Simulation summary

β-Si3N4 in P63/m, C on Si's site next to O on N's site, charge -2, spin 1/2, on the N site with 3 Si at a mean 1.74 Å, about C1 symmetry, nucleus: Si with 4 N at 1.72 to 1.74 Å, 2.51 Å from the atom with the most spin / DD-PBE0 on HSE06 geometries / net spin on the atom (in its Voronoi cell) 0.007 electrons
BCl_ads → B_ads + Cl_ads on the (0001) surface of ruthenium / rev-vdW-DF2 (remark: not checked against measurements) / reaction energy (each species adsorbed separately) -0.36 eV
amorphous SiO_x network with stoichiometry x = 1.75 (represented by Si₄₀O₇₀), one Ar atom / r2SCAN on r2SCAN+rVV10 geometries (remark: not checked against measurements; the glass is a bond-switching model) / barrier to permeation (highest point of the easiest path through the glass, relative to the free gas, median over 5 cells) 1.39 eV / barrier to diffusion (highest point of the easiest path through the glass, relative to the lowest site, median over 5 cells) 1.48 eV
an isolated pair of neutral C and Ir atoms, lowest electronic state found, classical scattering by the repulsive part of the potential, by centre-of-mass energy / scalar-relativistic Hartree-Fock (remark: not checked against measurements) / momentum-transfer cross section (at 100 eV) 2.56 Å² / momentum-transfer cross section (at 300 eV) 1.60 Å² / momentum-transfer cross section (at 1000 eV) 0.813 Å² / momentum-transfer cross section (at 3000 eV) 0.381 Å²
ordered GeSe₀.₇₅S₀.₂₅ in P1̄, Bᵢ, atomically ordered alloy / DD-RSH-CAM (remark: a lower state may be missing; this method missed its lab check) / transition level above valence band (+3/+1) 0.36 eV / transition level below conduction band (+3/+1) 1.06 eV / transition level above valence band (+1/-2) 0.91 eV / transition level below conduction band (+1/-2) 0.51 eV / transition level above valence band (-2/-3) 1.05 eV / transition level below conduction band (-2/-3) 0.38 eV
P21/c-phase Hf₀.₅Zr₀.₅O₂ with 3.12% of the cation sites taken by Gd and 1.56% of the anion sites taken by F, unstressed, disorder represented by a single Zr₁₆Hf₁₅GdO₆₃F quasirandom cell / r2SCAN+rVV10 / mean Bader charge of Gd 2.21 e / mean Bader charge of Hf 2.72 e / mean Bader charge of Zr 2.68 e / mean Bader charge of O -1.35 e / mean Bader charge of F -0.81 e
Cu₂As in P4/nmm / RPBE (remark: not checked against measurements) / electron-phonon coupling constant λ 0.500 / transport electron-phonon coupling constant λ_tr (along a) 0.556 / transport electron-phonon coupling constant λ_tr (along c) 0.483 / logarithmic average phonon energy ω_log 9.68 meV
cleavage of the Si–Br bond by water, assisted by HF, in the SiH₂(SiH₃)–Br cluster model of halogen-etched silicon in aqueous solution, associative pathway, 3 additional explicit waters, etchant concentration 1 mol/L / LC-ωPBE-D3(BJ)/SMD//B3LYP-D4 (remark: this method missed its lab check; the change with temperature is unreliable; rough, as its top isn't a saddle) / log10 of the Eyring rate per bond in s⁻¹ (80 °C, 1 mol/L of etchant) 6.8
adsorbate-free Au(111) surface, ordered monolayer of the thiol C11H24S (R-SH → RS* + ½ H2, R = undecyl), 3.92 molecules/nm², 2 per cell / r2SCAN+rVV10 on rev-vdW-DF2 geometries (remark: not checked against measurements; without the metal adatoms that real thiolates bind; without the herringbone reconstruction) / reaction energy per molecule (from the uncoated surface and the gas, negative if favourable) -1.52 eV
dangling bond on a silicon atom with two Si and one O nearest neighbors, in the vicinity of the Al₂O₃/Si(001) interface, 0.6 Å into the Si from interface 1, the upper (001) face of Si against Al2O3, total charge 0, reaction: Si• + HF → Si-F + H / RPBE (remark: one path at one site in one model; a route with other bond changes is lower; the released atom ends up bonded, not free; not checked against measurements) / energy of the transition state relative to the neutral dangling bond alone and HF in the gas 1.29 eV
free-standing (100)-cut slab of Pbca TiO₂ (brookite) containing 6 layers of metal atoms, orientation given for a 9.2 × 5.4 × 5.1 Å bulk cell, excess oxygen bound as peroxide, 1 O per 28 Å² cell on each surface / r2SCAN on r2SCAN+rVV10 geometries (remark: not checked against measurements) / surface energy (mean of both faces, relative to the crystal and free O2 at 0 K) 1.44 J/m2 / energy change from the bare film (per O added as a peroxide, taking up O2, negative if favorable) 0.491 eV / magnitude of the difference between its faces' vacuum levels 0.01 eV
the gas-phase ligand exchange WOF4 + Al(CH3)3 → WO(CH3)F3 + Al(CH3)2F / transition-state theory with Eckart tunneling on PW6B95-D3(BJ)//ωB97X-D3(BJ) (remark: not checked against measurements; overstated, as the saddle lies below the reactants) / log10 of the rate constant in cm³ molecule⁻¹ s⁻¹ (100 °C, high-pressure limit) -9.7 / log10 of the rate constant in cm³ molecule⁻¹ s⁻¹ (200 °C, high-pressure limit) -10.4 / log10 of the rate constant in cm³ molecule⁻¹ s⁻¹ (300 °C, high-pressure limit) -11.1 / log10 of the rate constant in cm³ molecule⁻¹ s⁻¹ (400 °C, high-pressure limit) -11.6
gas-phase dissociative ionization e⁻ + TiCl(NMe2) → TiCl⁺ + NMe2 + 2 e⁻ / B2GP-PLYP-D3(BJ)//ωB97X-D3(BJ) (remark: not checked against measurements) / thermochemical threshold energy at 0 K 10.60 eV
Hf-substituted perovskite SrTiO₃ (1 Hf on Ti sites per 4 formula units), (110) film, +2% epitaxial strain, P1 structure / r2SCAN+rVV10 (remark: not checked against measurements; for one orientation of the dopants) / effective coordination number of Hf 6 / largest displacement of Hf from its ideal site 0.04 Å / mean bond length of Ti 1.950 Å / shortest bond of Ti 1.848 Å / effective coordination number of Ti 5.5 / largest displacement of Ti from its ideal site 0.17 Å
gas-phase reaction WF6 + Si(OH)(OSiH3)3 → W(OSi(OSiH3)3)F5 + HF, second reactant: a molecular model of a lone silanol; surface modeled: silica / transition-state theory with Eckart tunneling on r2SCAN-D4//ωB97X-D3(BJ) (remark: not checked against measurements) / log10 of the rate constant in cm³ molecule⁻¹ s⁻¹ (100 °C, high-pressure limit) -22.8 / log10 of the rate constant in cm³ molecule⁻¹ s⁻¹ (200 °C, high-pressure limit) -21.4 / log10 of the rate constant in cm³ molecule⁻¹ s⁻¹ (300 °C, high-pressure limit) -20.5 / log10 of the rate constant in cm³ molecule⁻¹ s⁻¹ (400 °C, high-pressure limit) -19.9
ZnO (space group P6_3mc) doped with 8.8×10²⁰ cm⁻³ of Ge replacing 2.08% of the Zn atoms, periodic dopants in the neutral charge state, lattice vectors of the r2SCAN-relaxed undoped host, spin-orbit effects omitted / TASK on r2SCAN geometries (remark: not checked against measurements) / dopant scattering potential for electrons (rms matrix element times cell volume, between states 0.60 Å⁻¹ apart and 1.05 eV from the band edge) 130 eV Å³